Simulation summary

At the HSE06+SOC level, an In0.0625Al0.875Ga0.0625Sb/InAs heterostructure on InAs0.9375Sb0.0625(110) shows an Ec(InAs) - Ec(In0.0625Al0.875Ga0.0625Sb) of -1.40 eV, an Ev(In0.0625Al0.875Ga0.0625Sb) - Ev(InAs) of 0.312 eV, a computed bandgap of In0.0625Al0.875Ga0.0625Sb of 1.33 eV and a computed bandgap of InAs of 0.245 eV.
At the HSE06+SOC level, an Al0.25Ga0.75As0.625P0.375/Al0.375Ga0.625P heterostructure on Al0.375Ga0.625P(001) shows an Ec(Al0.375Ga0.625P) - Ec(Al0.25Ga0.75As0.625P0.375) of -0.0958 eV, an Ev(Al0.25Ga0.75As0.625P0.375) - Ev(Al0.375Ga0.625P) of 0.556 eV, a computed bandgap of Al0.25Ga0.75As0.625P0.375 of 1.78 eV and a computed bandgap of Al0.375Ga0.625P of 2.24 eV.
According to HSE06+SOC, InP/In0.375Al0.125Ga0.5As on InP(001) has an Ec(In0.375Al0.125Ga0.5As) - Ec(InP) of -0.112 eV, an Ev(InP) - Ev(In0.375Al0.125Ga0.5As) of -0.429 eV, a computed bandgap of InP of 1.38 eV and a computed bandgap of In0.375Al0.125Ga0.5As of 0.843 eV.
According to HSE06+SOC, a Si0.6875Ge0.3125/Si0.71875Ge0.28125 heterostructure on Si(110) has an Ec(Si0.71875Ge0.28125) - Ec(Si0.6875Ge0.3125) of -0.00534 eV, an Ev(Si0.6875Ge0.3125) - Ev(Si0.71875Ge0.28125) of 0.0336 eV, a computed bandgap of Si0.6875Ge0.3125 of 0.848 eV and a computed bandgap of Si0.71875Ge0.28125 of 0.876 eV.
According to HSE06+SOC, an InAs0.625P0.375/InAs0.125P0.875 heterostructure on InAs0.25P0.75(001) has an Ec(InAs0.125P0.875) - Ec(InAs0.625P0.375) of 0.228 eV, an Ev(InAs0.625P0.375) - Ev(InAs0.125P0.875) of 0.272 eV, a computed bandgap of InAs0.625P0.375 of 0.688 eV and a computed bandgap of InAs0.125P0.875 of 1.19 eV.
At the a dielectric-dependent hybrid+SOC level, SrTiO3/CaTiO3 on NaNbO3(001) (remark: this method failed a lab check: barrier for electrons) shows an Ec(CaTiO3) - Ec(SrTiO3) of 0.193 eV.
According to a dielectric-dependent hybrid+SOC, a SrZrO3/La0.5Bi0.5In0.25Lu0.75O3 heterostructure on SrZrO3(001) (remark: this method failed a lab check: barrier for electrons) has an Ec(La0.5Bi0.5In0.25Lu0.75O3) - Ec(SrZrO3) of -0.804 eV.
According to HSE06+SOC, a Zn0.125Cd0.875Se/Zn0.0625Cd0.5625Mg0.375Se heterostructure on Zn0.25Cd0.75Se(001) has an Ec(Zn0.0625Cd0.5625Mg0.375Se) - Ec(Zn0.125Cd0.875Se) of 0.393 eV, an Ev(Zn0.125Cd0.875Se) - Ev(Zn0.0625Cd0.5625Mg0.375Se) of 0.297 eV, a computed bandgap of Zn0.125Cd0.875Se of 1.44 eV and a computed bandgap of Zn0.0625Cd0.5625Mg0.375Se of 2.13 eV.